Computed values

We ran GGA-PBEsol on Sr2Mg2Zn2Si3Ge (space group C2) and found that its formation energy from the elements is -0.36 eV/atom.
We ran r²SCAN on V10CoNi (space group C2/m) and found that its formation energy from the elements is -0.07 eV/atom.
We ran rev-vdW-DF2 on W8AlC3 (space group P422) (remark: doubtful: it includes the strain energy of another functional's geometry) and found that its enthalpy of mixing ΔH_mix from the I4/mcm end members W2Al and W2C is 73.28 meV per atom.
When Sn6S5Se (space group C2/m) is calculated with PBEsol0, the V/N is 24.2 Å³/atom.
When TaMoInC (space group P-6m2) is calculated with PET-MAD-S 1.6 (machine-learned potential), the bulk modulus B0 is 155 GPa.
We ran GGA-PBEsol on Na2TlInBr4 (space group P2/m) (-3% uniaxial strain along [100]) and found that its V/N is 30.1 Å³/atom.
We ran r2SCAN+SOC on Co2GaGe (space group Fm-3m) (biaxially strained by +3% in the (001) plane) and found that its net spin moment is 0.37 Bohr magnetons per atom.
When Ta5NbCN2 (space group P3m1) is calculated with GGA-PBEsol, the bulk modulus B0 is 276 GPa.
When Cd5ZnS4Te2 (space group P3m1) is calculated with r²SCAN, the minimum optical phonon frequency ω_min at the Γ point (imaginary modes negative) is 19.27 cm⁻¹.
We ran r²SCAN on BaSr2ZrAl2O9 (space group P-3m1) (+1% biaxial strain in the (0001) plane, other dimensions held) and found that its density of states within about 0.4 eV of the Fermi energy is 0.622 states/eV per atom, its ΔE vs. the undeformed cell is 2.895 meV per atom and its average in-plane stress (tensile positive) is 3.649 GPa.
We ran N12 on CdAl2GeN4 (space group I-42m) and found that its V/N is 11.4 Å³/atom.
When ZrCu4Al (space group F-43m) is calculated with GGA-PBEsol, the V/N is 13.6 Å³/atom.
We ran DFT-LDA on NbGe2 (space group I4/mmm) and found that its θD from the mean sound velocity is 513.4 K.
When BaTi2P2 (space group I4/mmm) is calculated with GGA-PBEsol, the minimum optical phonon frequency ω_min at the Γ point (imaginary modes negative) is 91.61 cm⁻¹, the basal-plane resistivity due to electron-phonon scattering at 300 K is 27.73 uOhm cm, the e-ph resistivity at 300 K (I ∥ c) is 54.41 uOhm cm, the electron-phonon mass enhancement parameter λ is 0.408 and the electron mean free path (EMFP) at 300 K is 4.394 nm.
We ran GGA-PBEsol on SrSnV2O8 (space group P-3m1) (biaxially strained by -4.5% in the (11-20) plane) and found that its minimum optical phonon frequency ω_min at the Γ point (imaginary modes negative) is -73.71 cm⁻¹, its average high-frequency dielectric constant is 3.793 and its mean long-wavelength refractive index is 1.948.
We ran mBEEF on RuFeO3 (space group Amm2) (remark: not the ground state; doubtful) and found that its V/N is 12.1 Å³/atom.